DFT results

Within r2SCAN, Hg10Zn6BeTcO18 (P1) is found to have a bulk modulus K of 30 GPa.